Computed values

| Crystal | System | Functional | Bond length from Y to the ligand's carboxyl O [Å] | Bond length from Y to the ligand's alcohol OH [Å] | Shortest bond length from Y to water [Å] | Longest bond length from Y to water [Å] |
|---|---|---|---|---|---|---|
| aqueous-phase [Y(C4H5O6)(H2O)6]2+ | dodecahedral, singlet, ligand bound by 1 alcohol OH and 1 carboxyl O, protonated at alcohol O, carboxyl O and coordinated alcohol O; ligand, in any protonation state: L-tartrate | B3LYP-D4/C-PCM with no outer waters | 2.314 | 2.402 | 2.385 | 2.421 |